Crystal & Space group & Method & Result \\
\hline
yavapaiite-type BaZrP$_{2}$O$_{8}$ & - & PBEsol & highest phonon frequency at q = 0 for the cell used in the calculation 1168 1/cm \\
Cu$_{2}$ZnSnSe$_{2}$S$_{2}$ & Pmn2$_{1}$, No. 31 & r2SCAN & highest phonon frequency at q = 0 for the cell used in the calculation 327.8 1/cm; formation energy referenced to the Pmn21 phases of Cu$_{2}$ZnSnS$_{4}$ and Cu$_{2}$ZnSnSe$_{4}$ 8.098 meV atom⁻¹ \\
Al$_{4}$CSO$_{3}$ & Cmc2$_{1}$, No. 36 & r2SCAN & highest phonon frequency at q = 0 for the cell used in the calculation 850.6 1/cm; formation energy referenced to the Cmc21 phases of Al$_{4}$CO$_{4}$ and Al$_{4}$CS$_{4}$ -23.41 meV atom⁻¹ \\
2H-WS2 & P63/mmc & rVV10 & highest phonon frequency at q = 0 for the cell used in the calculation 418.2 1/cm \\
InGaAs$_{2}$O$_{8}$ & C2, No. 5 & r2SCAN & highest phonon frequency at q = 0 for the cell used in the calculation 940.6 1/cm \\
Zr2AsPTeSe & Cm & MACE-MPA-0 (machine-learned potential) & highest phonon frequency at q = 0 for the cell used in the calculation 256.2 1/cm; formation energy referenced to the Imm2 phases of Zr$_{2}$As$_{2}$TeSe and Zr$_{2}$P$_{2}$TeSe 5.720 meV atom⁻¹ \\
Pb$_{2}$Sn$_{2}$Se$_{2}$STe & Cm, No. 8 & MACE-MPA-0 (machine-learned potential) & highest phonon frequency at q = 0 for the cell used in the calculation 161.7 1/cm; formation energy referenced to the Cm phases of Pb$_{2}$Sn$_{2}$S$_{3}$Te and Pb$_{2}$Sn$_{2}$Se$_{3}$Te 0.906 meV atom⁻¹ \\
Bi$_{3}$SbS$_{4}$F$_{4}$ & Pm, No. 6 & rVV10 & highest phonon frequency at q = 0 for the cell used in the calculation 316.1 1/cm \\